Computed values

thortveitite-type zinc pyrovanadate
functional: DFT-PBEsol
ρ: 4.34 g/cm^3
decomposition energy (negative if stable): 23 meV per atom

MnCo5Al6 (space group Cmmm)
functional: DFT-r2SCAN
ρ: 6.03 g/cm^3
decomposition energy (negative if stable): 33 meV per atom
E_coh per atom: 4.50 eV per atom
total density of states (TDOS) at EF: 0.24 per eV per atom

SrNiN (space group P42/mmc)
functional: DFT-r2SCAN
ρ: 5.36 g/cm^3
E_coh per atom: 4.38 eV per atom

Th2Au2Sn (space group P4/mbm)
functional: DFT-r2SCAN
ρ: 12.69 g/cm^3
decomposition energy (negative if stable): 6 meV per atom
E_coh per atom: 5.11 eV per atom
total density of states (TDOS) at EF: 0.76 per eV per atom

ZnNiF6 (space group R-3)
functional: DFT-r2SCAN
ρ: 4.46 g/cm^3
decomposition energy (negative if stable): -95 meV per atom
E_coh per atom: 3.44 eV per atom

Sr4PdCu3 (space group Pmm2)
functional: DFT-r2SCAN
ρ: 4.79 g/cm^3
decomposition energy (negative if stable): 26 meV per atom
E_coh per atom: 3.06 eV per atom
total density of states (TDOS) at EF: 0.45 per eV per atom

monazite-type praseodymium vanadate
functional: DFT-r2SCAN
ρ: 5.20 g/cm^3
decomposition energy (negative if stable): 22 meV per atom
expt.: PrVO4 (I41/amd): density 4820 kg/m³

ZrFe3Co3Ga6 (space group P-1)
functional: DFT-r2SCAN
ρ: 8.01 g/cm^3
decomposition energy (negative if stable): 36 meV per atom
E_coh per atom: 4.20 eV per atom
total density of states (TDOS) at EF: 0.54 per eV per atom